Compound	System	Functional	Remark	Shortest Cl-W bond length between adsorbate and surface [Å]	Largest change in Si-Cl bond length on adsorption [Å]	Largest change in Si-H bond length on adsorption [Å]
SiH2Cl2 adsorbed on bare tetragonal W2N(001), of the β-Mo2N type	coverage 0.68 per nm², intact	r2SCAN+rVV10	the surface is metastable, as it has a lower form; at best metastable, as a reacted form is lower in r2SCAN+rVV10	2.65	0.035	0.004